DFT results

We ran HSE06 + one-dimensional multiphonon theory on Re on Ti's site in tetragonal SrTiO3 (space group I4/mcm) (net spin 1 μB at charge +2 and 2 μB at charge +1) (remark: the carrier changes its orbital on the way; depends on the cell's size; may include a distortion of the host itself; from an extrapolated curve; such values missed their lab check badly, and real capture can be far faster) and found that its hole capture cross section by direct multiphonon emission at 150 K for the defect in charge state +1 is 6.9e-21 cm², its hole capture cross section by direct multiphonon emission at 450 K for the defect in charge state +1 is 5.5e-20 cm², its direct multiphonon hole capture coefficient at 300 K for the defect in charge state +1 is 1.1e-13 cm³/s and its local Arrhenius activation energy of the cross-section for capturing a hole at charge +1, near 300 K is 0.06 eV.